Compound & Symmetry & Functional & Result \\
\hline
YRhAgAu & Pmmm & DFT (r2SCAN) & field gradient Vzz (Y) -2.60 ×10²¹ V/m²; field gradient's asymmetry (Y) 0.10; field gradient Vzz (Rh) -7.76 ×10²¹ V/m²; field gradient's asymmetry (Rh) 0.21; field gradient Vzz (Ag) -6.56 ×10²¹ V/m²; field gradient's asymmetry (Ag) 0.28 \\
Sc$_{2}$Al$_{3}$Si$_{2}$ & C2/m & DFT (r2SCAN) & field gradient Vzz (Sc) -1.60 ×10²¹ V/m²; field gradient's asymmetry (Sc) 0.28; quadrupole coupling size (Sc) 8.53 MHz; highest NQR line (Sc) 1.81 MHz; field gradient Vzz (Si) 1.45 ×10²¹ V/m²; field gradient's asymmetry (Si) 0.46 \\